Calculated properties

* Rh3Al4 (space group R-3m), (10-11) surface, 10.7 Å film: PBEsol density of states within about 0.2 eV of the Fermi energy 0.487 states/eV per atom
* TaMo4S10 (space group Cm), neutral S vacancy (site 5 of 10), 30-atom cell: HSE06+D3(BJ) density of states within about 0.4 eV of the Fermi energy 0.177 states/eV per atom
* Rh6IrFe2 (space group C2/m): PBEsol lowest optical phonon frequency at Γ (imaginary shown as negative) 107.3 cm^-1
* DyLiCs2Br6 (space group P4/mmm): r²SCAN net spin moment 0.5 μB/atom
* YScCu2O2Se2 (space group P4mm), neutral Cu-on-Se antisite (site 2 of 2), 32-atom cell, from the pure elements: LDA (remark: doubtful: it includes the strain energy of another functional's geometry) defect formation enthalpy ΔH_f 3.5 eV
* BiK3O4(110) surface (space group P-1), 7.6 Å thick layer: PBEsol surface energy σ 0.4 J m-2
* Ni4Ti(110) surface (space group I4/m), 4.0 Å thick layer: WC electron work function 4.4 eV
* RhYH6 (space group R-3m), La substitutional on Y, 1 out of 8: r2SCAN+D3(BJ) theoretical widest DOS gap near the Fermi level E_F 1.525 eV, theoretical occupied-unoccupied gap 1.525 eV
* In5ZnCa (space group P4/mmm), Y substitutional on Ca, 1 out of 4: PBEsol density of states within about 0.4 eV of the Fermi energy 0.400 states/eV per atom
* CdNaAs (space group F-43m): LDA lowest optical phonon frequency at Γ (imaginary shown as negative) 145.7 cm^-1
* rock-salt ScS (space group Fm-3m), Sn substitutional on Sc, 1 out of 16: r2SCAN+SOC substitution energy 4.7 eV
* 4H-Ag (space group P63/mmc), Ca substituting for Ag (site 2 of 2), 1 in 36: r²SCAN a-axis lattice constant 2.919 angstrom, c-axis length 9.542 angstrom, average distance from the impurity site to the 12 nearest atoms 2.979 angstrom, ΔV_atom/V_atom 1.643 %
* Bi2U (space group P4/nmm): PBEsol+SOC (remark: not the ground state) net spin moment 0.5 μB/atom
* Sn2PdAu3In3 (space group P3m1), neutral vacancy on the In sublattice (6-fold site), 36-atom host supercell: r2SCAN-L density of states within about 0.4 eV of the Fermi energy 0.382 states/eV per atom
* ordered TiAuAl0.5In0.5 (space group Amm2): r²SCAN bulk modulus B_0 135 GPa
* In2Al3P2As3 (space group Imm2), (100) surface, 4.1 Å film: PBEsol theoretical min. direct gap 1.476 eV